{"compound": "Al7BN8", "space_group": "Cm", "system": "As on N's site, an ordered alloy, on the 2a site with 1 B + 3 Al neighbours at a mean 1.83 Å", "method": "hybrid DFT (HSE06)", "remark": "this charge state isn't settled", "minimum As–B interatomic distance in charge state -2 [Å]": 2.01, "off-center displacement of As (charge state -2) [Å]": 0.06}